Calculated properties

Cd<sub>2</sub>HgSeS<sub>2</sub> [#36]
functional: r²SCAN+rVV10
root-mean-square displacement of selenium atoms along a at 298 K: 0.129 Å
root mean square displacement (RMSD) of Se along the crystallographic b axis at 298 K: 0.142 Å
rms displacement of Se along c at 298 K: 0.148 Å
root-mean-square displacement of sulfur atoms along a at 298 K: 0.133 Å
root mean square displacement (RMSD) of S along the crystallographic b axis at 298 K: 0.127 Å
rms displacement of S along c at 298 K: 0.127 Å

TiSrTeO<sub>6</sub> [#149]
functional: r²SCAN
rms displacement of O along c at 298 K: 0.093 Å
rms displacement of O perpendicular to c at 298 K: 0.087 Å

SrTeS3 [Pna21, no. 33]
functional: r²SCAN+rVV10
root-mean-square displacement of sulfur atoms along a at 298 K: 0.136 Å
root mean square displacement (RMSD) of S along the crystallographic b axis at 298 K: 0.143 Å
rms displacement of S along c at 298 K: 0.142 Å

LiK<sub>2</sub>BO<sub>3</sub> [#5]
functional: r²SCAN
root-mean-square displacement of potassium atoms along a at 298 K: 0.139 Å
root mean square displacement (RMSD) of K along the crystallographic b axis at 298 K: 0.141 Å
rms displacement of K along c at 298 K: 0.144 Å
root-mean-square displacement of lithium atoms along a at 298 K: 0.109 Å
root mean square displacement (RMSD) of Li along the crystallographic b axis at 298 K: 0.112 Å
rms displacement of Li along c at 298 K: 0.126 Å

InAlS3 [Cmc21]
functional: r²SCAN+rVV10
root-mean-square displacement of sulfur atoms along a at 298 K: 0.093 Å
root mean square displacement (RMSD) of S along the crystallographic b axis at 298 K: 0.107 Å
rms displacement of S along c at 298 K: 0.094 Å

Ga<sub>4</sub>CdSb<sub>4</sub>S [#160]
functional: r²SCAN+rVV10
rms displacement of Cd along c at 298 K: 0.116 Å
rms displacement of Cd perpendicular to c at 298 K: 0.135 Å
rms displacement of Ga along c at 298 K: 0.112 Å
rms displacement of Ga perpendicular to c at 298 K: 0.112 Å
rms displacement of Sb along c at 298 K: 0.103 Å
rms displacement of Sb perpendicular to c at 298 K: 0.106 Å

InPSe3S [P1, no. 1]
functional: r²SCAN+rVV10
root-mean-square displacement of selenium atoms along a at 298 K: 0.115 Å
root mean square displacement (RMSD) of Se along the crystallographic b axis at 298 K: 0.128 Å
rms displacement of Se along c at 298 K: 0.137 Å
root-mean-square displacement of sulfur atoms along a at 298 K: 0.134 Å
root mean square displacement (RMSD) of S along the crystallographic b axis at 298 K: 0.110 Å
rms displacement of S along c at 298 K: 0.108 Å

Ag<sub>2</sub>SrSiSe<sub>3</sub>S [#1]
functional: r²SCAN+rVV10
root-mean-square displacement of silicon atoms along a at 298 K: 0.100 Å
root mean square displacement (RMSD) of Si along the crystallographic b axis at 298 K: 0.100 Å
rms displacement of Si along c at 298 K: 0.101 Å
root-mean-square displacement of selenium atoms along a at 298 K: 0.121 Å
root mean square displacement (RMSD) of Se along the crystallographic b axis at 298 K: 0.116 Å
rms displacement of Se along c at 298 K: 0.113 Å

PbNiSe<sub>2</sub>O<sub>6</sub> [#36]
functional: r²SCAN+U
root-mean-square displacement of lead atoms along a at 298 K: 0.127 Å
root mean square displacement (RMSD) of Pb along the crystallographic b axis at 298 K: 0.101 Å
rms displacement of Pb along c at 298 K: 0.105 Å
root-mean-square displacement of nickel atoms along a at 298 K: 0.077 Å
root mean square displacement (RMSD) of Ni along the crystallographic b axis at 298 K: 0.088 Å
rms displacement of Ni along c at 298 K: 0.091 Å

V<sub>2</sub>AgO<sub>6</sub> [#2]
functional: r²SCAN
root-mean-square displacement of oxygen atoms along a at 298 K: 0.091 Å
root mean square displacement (RMSD) of O along the crystallographic b axis at 298 K: 0.087 Å
rms displacement of O along c at 298 K: 0.088 Å

Sn<sub>2</sub>FeF<sub>6</sub> [#2]
functional: r²SCAN+U+rVV10
root-mean-square displacement of iron atoms along a at 298 K: 0.159 Å
root mean square displacement (RMSD) of Fe along the crystallographic b axis at 298 K: 0.093 Å
rms displacement of Fe along c at 298 K: 0.095 Å
root-mean-square displacement of tin atoms along a at 298 K: 0.127 Å
root mean square displacement (RMSD) of Sn along the crystallographic b axis at 298 K: 0.121 Å
rms displacement of Sn along c at 298 K: 0.121 Å